Ru (0001), bare, reaction [C2F3O2]* + Ru(tmm)(CO)3 → [C2F3O2]Ru(tmm)(CO)2* + CO (Ru(tmm)(CO)3 = tricarbonyl(trimethylenemethane)ruthenium) at a full inhibitor layer of CF3COOH (bound by CF3COOH → C2O2F3* + ½ H2; 6.3 per nm²), cell footprint 1.57 nm²; r2SCAN+rVV10 (remark: a spectator ligand has slipped on or left its metal); reacting Ru-O distance at the transition state: 2.30 Å; reacting Ru-C distance at the transition state: 2.97 Å
a-SiO2 (4.1 OH/nm²), reaction Ru(tmm)(CO)3 → Ru(tmm)(CO)2* + CO (Ru(tmm)(CO)3 = tricarbonyl(trimethylenemethane)ruthenium) at a full inhibitor layer of (3-aminopropyl)triethoxysilane (bound by APTES + H* → SiC7H18NO2* + C2H6O; 1.4 per nm²), less one molecule per cell,, cell footprint 1.45 nm²; r2SCAN+rVV10 (remark: one patch of a glass that a learned potential made; the slab has a lower form); reacting Ru-O distance at the transition state: 2.70 Å; reacting Ru-C distance at the transition state: 2.66 Å